PET-OMat-S (machine-learned potential) gives Mo_{Zr} in scandium zirconium sulfide (Sc2ZrS3) (space group P63/mmc, #194) (site fraction 1/6) a substitution energy of 2.56 eV.
r²SCAN gives Na_{Ca} (8-fold site) in calcium iridium silicide (Ca3Ir2Si4) (space group C2/m, #12) (site fraction 1/9) a substitution energy of 1.29 eV.
r2SCAN+rVV10 gives Se_{P} (site 1 of 3) in In6N2P3As (space group P3m1, #156) (site fraction 1/9) a substitution energy of -0.61 eV.
r2SCAN+SOC gives Cl_{S} in Sc5Sb3S (space group P-31m, #162) (site fraction 1/6) (remark: doubtful: it includes the strain energy of another functional's geometry) a substitution energy of 0.80 eV.
GGA-PBEsol gives Pb substituting for Sn in BaLa2SnO6 (space group P21/c) (1 in 4) a substitution energy of 2.58 eV.
MACE-MPA-0 (machine-learned potential) predicts that Zn substituting for Pt in La2PtPd5 (space group Pbam) (1 in 4) has a substitution energy of 0.83 eV.
BEEF-vdW predicts that Si_{Ge} in stannite-type ZnCu2GeS4 (site fraction 1/5) has a substitution energy of -0.79 eV.
GGA-PBEsol predicts that Si_{Al} in Pd-Al compound PdAl (space group P213, #198) (site fraction 1/16) (remark: doubtful) has a substitution energy of 0.32 eV.
GGA-PBEsol predicts that W_{Ti} (site 3 of 3) in Ti-Rh-Pd compound Ti5RhPd4 (space group P4/mmm, #123) (site fraction 1/20) has a substitution energy of 1.31 eV.
DFT-LDA predicts that Sb_{Si} (6-fold site) in titanium tantalum silicide (TiTaSi) (space group P31m, #157) (site fraction 1/9) (remark: doubtful: it includes the strain energy of another functional's geometry) has a substitution energy of 2.24 eV.
MS1 predicts that Ir_{Si} (4-fold site) in benitoite-type BaSi4O9 (site fraction 1/8) (remark: doubtful: it includes the strain energy of another functional's geometry) has a substitution energy of 9.17 eV.
PET-OMat-S+D3(BJ) (machine-learned potential) gives Se_{S} (site 1 of 2) in zirconium sulfide (ZrS2) (space group P63mc, #186) (site fraction 1/16) a substitution energy of 0.50 eV.
r²SCAN predicts that Zr_{Ti} in potassium titanium oxide (K2TiO3) (space group Cmcm, #63) (site fraction 1/6) has a substitution energy of -0.02 eV.
GGA-PBEsol gives Y_{Ba} in cubic BaSi2 (site fraction 1/8) a substitution energy of 0.42 eV.
r²SCAN gives Ge substituting for Ga in AgZn2GaSe4 (space group Pm) (1 in 4) a substitution energy of 1.66 eV.
SevenNet-l3i5 (machine-learned potential) gives Bi_{Ti} in hafnium titanium nitride (HfTi4N4) (space group I4/m, #87) (site fraction 1/16) a substitution energy of 6.46 eV.